Formula; System; Method; Conduction band minimum below the vacuum level [eV]
CdI2-type hafnium diselenide; two-dimensional structure, 2L; PBE0@PBE; 4.40